Compound; Space group; Case; Method; Remark; Result; measured
B8 MgTe; -; Cr replacing Mg, 1/24 substitution; PBEsol+DMFT; -; "largest screened d-shell local moment in the paramagnetic phase 4.122 μ_B; largest instantaneous d-shell magnetic moment 4.208 μ_B"; -
monoclinic Ag2ThNa2Se4; C2/m, monoclinic; -; vdW-DF2; doubtful: it includes the strain energy of another functional's geometry; E_form -1.0 eV atom⁻¹; -
MoIr2; Cmcm; (010) surface, 14.3 Å film; MS-B86bl; -; DOS near EF (about ±0.2 eV) 0.974 states/eV per atom; -
PtSnO4; -; 2D sheet; HSEsol; -; ionization energy 8.6 eV; -
HgZnSe2; I-42d; -; OFR2; -; E_form -0.5 eV atom⁻¹; -
tetragonal SnCd2GeAs4; I-42m, tetragonal; (1 0 0) face, 8.8 Å thick; HSE06; doubtful: it includes the strain energy of another functional's geometry; surface energy per unit area 0.6 J/m²; -
monoclinic GeSe2; C2/m, monoclinic; P replacing Se, 1/24 substitution; TM; -; "calculated maximum bandgap in the neighbourhood of the Fermi energy 0.714 eV; calculated E_gap (HOMO-LUMO) 0.714 eV"; undoped GeSe2 (amorphous): optical gap 2.1 eV (298 K)
alpha-PbO2-type GeO2; -; -; PBEsol0; -; calculated energy band gap 4.6 eV; GeO2 (rutile, P42/mnm): band gap 4.68 eV
tetragonal Ga2In3As2Sb3; I-4m2, tetragonal; (1 0 0) face, 4.4 Å thick; HISS; doubtful: it includes the strain energy of another functional's geometry; surface energy per unit area 0.4 J/m²; -
tetragonal Al2Ga2Eu; I4/mmm, tetragonal; (1 0 0) face, 8.4 Å thick; PBEsol; -; magnetic moment per atom 1.4 μ_B/atom; -
hexagonal Cr3Nb2Si; P63/mmc, hexagonal; As replacing Si, 1/6 substitution; mBEEF; -; DOS near EF (about ±0.4 eV) 0.558 states/eV per atom; -
AgAu5O4; C2/m; -; PBEsol; -; "DOS near EF (about ±0.4 eV) 0.413 states/eV per atom; formation energy referenced to the R-3m phases of Ag3O2 and Au3O2 -15.29 meV atom⁻¹"; -